Computed values

ekanite (Ca2ThSi8O20) was studied in r2SCAN, where its phonon cutoff frequency equals 1298 cm-1, its frequency of the highest longitudinal optical (LO) mode at the Γ point equals 1298 cm-1, its phonon band center equals 500 cm-1, its Debye temperature from the first moment of the phonon density of states equals 959 K, its maximum phonon gap equals 183 cm-1 and its phonon zero-point energy EZP equals 93.0 meV per atom.
InAl3Sb4 (space group P-43m) was studied in r²SCAN+rVV10, where its phonon cutoff frequency equals 331 cm-1, its frequency of the highest longitudinal optical (LO) mode at the Γ point equals 331 cm-1, its phonon band center equals 178 cm-1, its Debye temperature from the first moment of the phonon density of states equals 342 K, its maximum phonon gap equals 90 cm-1 and its phonon zero-point energy EZP equals 33.1 meV per atom.